amorphous InGaZnO4, Zn atom (bonded to 4 O; 3.21 Å from the defect) at interstitial H (charge -1; as a hydroxyl; nearest metals Zn at 2.4 Å, Ga at 2.6 Å, In at 2.6 Å, In at 2.9 Å and Zn at 3.2 Å) by LAK on r2SCAN geometries (remark: such values missed their lab check; a learned potential made the glass; it may ionize in a larger cell; metals trap two of the electrons, and in HSE06 such forms are almost never as stable as charge +1; includes a lasting rearrangement of the glass) => nuclear quadrupole coupling constant C_Q of ⁶⁷Zn 15.1 MHz